When ordered YGa0.5Al0.5 [P4/mmm] is calculated with DFT (PBEsol), the Debye temperature derived from elastic moduli is 310.2 K.